First-principles data

When an F atom (bonded to Ti of the surface; one of 3 alike) of reacted SF4 (split into S (on Si and Ti), 3 × F (on Ti) and F (on Si and Ti)) on clean C54-TiSi₂(001) slab (coverage 0.64 per nm²) is calculated with r²SCAN+rVV10 (remark: the thin slab distorts; the surface is metastable, as it has a lower form; other products may be lower), the bond length F-Ti (to the surface) is 1.79 Å and the height above the adsorbate-free surface's top heavy atom is 1.9 Å.